Simulation summary

With PBEsol, we obtain for WSi (space group P213) (on the lattice of CrSi) a N(E) within ~0.2 eV of EF of 0.470 states/eV per atom.